First-principles data

Si, N–Pt complex (N$_\text{Si}$–Pt$_\text{Si}$), charge 0, spin 1/2, about C1 symmetry, nucleus: Si with 4 Si at 2.35 to 2.37 Å, 5.96 Å from the atom with the most spin by PBEsol on HSE06 geometries (remark: this charge is never the stable one) → site spin magnetisation (Voronoi-cell integration) 0.025 electrons